crystal & system & theory & minimum antimony–oxygen bond length to an OH ligand [Å] & largest Sb–O(hydroxido) bond distance [Å] \\
\hline
[Sb(OH)₃](aq) & trigonal pyramidal, singlet & B3LYP-D4/C-PCM with no outer waters & 2.009 & 2.023 \\